First-principles data

Mg(SCN)2 (Pnnm, no. 58) was studied in DFT (r2SCAN), where its calculated direct gap E_g^dir equals 3.32 eV.